With SevenNet-0 (machine-learned potential), we obtain for V₃CoN₂ (P6₃/mmc) a mean atomic volume of 9.9 Å3/atom.
Calculations on Cs2UO4 (Cmmm) (+1% uniaxial strain along [100]) with hybrid DFT (HSE06) yield a longest Cs bond length in the first coordination shell of 3.095 Å and a mean transverse strain ε_trans of -0.289 %.
With HSE06+D3(BJ), we obtain for CS₁₄ (R3̄m) (at 4.5 GPa) a calculated bandgap of 3.13 eV.
Calculations on Sc6Co2Ru3 (Immm) with SOGGA yield a ΔHf of -0.33 eV/atom.
With hybrid DFT (HSE06), we obtain for Cd₃SnS₃Te (Amm2) (on the lattice of Pb3SnS3Te) a calculated bandgap of 0.50 eV.
Calculations on Li₂CdSTe (P3m1) (+4.5% biaxial strain in the (0001) plane, other dimensions held) with DFT (r2SCAN) yield an average electron effective mass of 0.17 m_0.
With MS2, we obtain for ordered Sn₀.₅₆₂₅Si₀.₄₃₇₅ (P3m1) a D(E) averaged from about 0.4 eV below to about 0.4 eV above EF of 0.151 states/eV per atom.
Calculations on Cu₂ScInS₄ (P222₁) with DFT (r2SCAN) (remark: doubtful) yield a hole effective mass (harmonic mean over directions) of 1.809 m_0.